DFT results

GeSi5C2 (Amm2) was studied in MACE-MPA-0 (machine-learned potential) (remark: doubtful: it relaxed to a cell whose proportions differ from the given one's by over 8%), where its volume equals 15 Å³/atom.
Within HSE06, TiSnO4 (Cmmm) is found to have a calculated Eg^dir of 3.380 eV.
Within PET-OMAD-S (machine-learned potential), In2AlP2As (P-3m1) is found to have a formation energy of -0.1 eV atom⁻¹.
MgGa2Te4 (I-4) was studied in PBEsol, where its volume equals 31 Å³/atom.
Within HISS, BaAlGaPo4 (I222) is found to have a lowest ω_opt(Γ) (< 0 if imaginary) of 22.56 1/cm.
BaCuZnGa (R3m) was studied in r²SCAN (remark: without LO-TO splitting), where its ω_max(Γ) equals 204 1/cm.
Within r²SCAN, Mg3Zn2S5 (R-3m) is found to have a formation energy of -1.3 eV atom⁻¹.
Within LDA, Sn2Ge3 (R-3m) is found to have a formation energy of 0.1 eV atom⁻¹.
Within PBEsol, Ta2Nb3Bi (Amm2) is found to have a formation energy of 0.1 eV atom⁻¹.
Within HSE06, SrMgCu2Hg2 (P-3m1) is found to have a formation energy of -0.3 eV atom⁻¹.
Fe2CoNiPd4P4 (I-42m) (+6.75% shear strain between [100] and [001]) was studied in r²SCAN, where its mean nearest-neighbour distance equals 2.221 angstrom, its shortest bond length from Co to its first coordination sphere equals 2.157 angstrom and its longest Co bond length in the first coordination shell equals 2.174 angstrom.
Within PBEsol+SOC, AuIn2 (Fm-3m) (+1.6% uniaxial strain along [111], other dimensions held) (remark: without LO-TO splitting) is found to have an ω_max(Γ) of 119 1/cm.
Within PBEsol, Hf3LiAl2 (P4/mmm) is found to have a lowest ω_opt(Γ) (< 0 if imaginary) of 52.38 1/cm.
NbIr2Al (Fm-3m) was studied in r²SCAN, where its lowest ω_opt(Γ) (< 0 if imaginary) equals -120.7 1/cm.
Within HSE06, RbCs2OCl (P4/mbm) is found to have a formation energy of -1.3 eV atom⁻¹.
TiVC2 (P63/mmc) was studied in PBEsol, where its B0 equals 295 GPa.
TaTi2W3 (Amm2) was studied in PBEsol, where its B0 equals 218 GPa.
CaLuZn (I4mm) was studied in SevenNet-l3i5 (machine-learned potential), where its B0 equals 33 GPa.
Within HSE06, Ag2Cu (I4/mcm) is found to have a DOS within ~0.2 eV of EF of 0.263 states/eV per atom.
Within vdW-DF3-opt2, Au2AgNiIn2 (C2) (+1% (010) biaxial strain) is found to have a DOS within ~0.2 eV of EF of 0.432 states/eV per atom.
LaZrN2 (R-3m) was studied in MACE-MPA-0 (machine-learned potential), where its B0 equals 186 GPa.
Sr6S5 (C2/m) was studied in PBEsol, where its lowest ω_opt(Γ) (< 0 if imaginary) equals 85.77 1/cm.
Cd2Si2P3As (C2) was studied in MACE-MPA-0 (machine-learned potential), where its volume equals 23 Å³/atom.
Within PBEsol, Sc2TiZn3 (Cmmm) (remark: without LO-TO splitting) is found to have an ω_max(Γ) of 257 1/cm.
Within PBEsol+DMFT, RhPt5 (Cmmm) is found to have a maximum long-time d-shell magnetic moment in the paramagnetic phase of 0.295 Bohr magnetons, a max. d-shell μ_inst of 1.306 Bohr magnetons and a quasiparticle mass enhancement factor m*/mb of 1.084.
Within PET-OMat-S (machine-learned potential), In2Ga2SbAs3 (Cm) is found to have a B0 of 50 GPa.
Sn7Ge6Pb2Si (Pm) was studied in SevenNet-l3i5 (machine-learned potential), where its formation energy equals 0.1 eV atom⁻¹.
TaNbCN (P63mc) was studied in MS1, where its DOS within ~0.2 eV of EF equals 0.282 states/eV per atom.
Sn2Si3C4Ge (I-4m2) was studied in MACE-MPA-0 (machine-learned potential), where its C44 equals 69.06 GPa, its Poisson's ratio from the Hill-averaged bulk and shear moduli equals 0.307, its HV (empirical estimate) equals 8.839 GPa, its longitudinal wave velocity of the polycrystalline aggregate equals 6.504 km s⁻¹, its speed of sound (shear waves, polycrystal) equals 3.430 km s⁻¹ and its Debye temperature from elastic constants equals 465.4 K.
Ti3Ru (P4/mmm) was studied in SCAN, where its volume equals 16 Å³/atom.
YbAg2Si2 (Fmmm) was studied in r²SCAN, where its density ρ equals 7.981 g cm⁻³, its mean nearest-neighbour distance equals 2.574 angstrom and its mean nearest-neighbour (NN) distance of silver for a coordination number of 4 equals 2.586 angstrom.
Within LDA, Zn2SnSiN4 (I-4) (-2% biaxial strain in the (001) plane) is found to have a strain energy per atom of 7.050 meV per atom and a mean in-plane normal stress in the tension-positive convention of -5.083 GPa.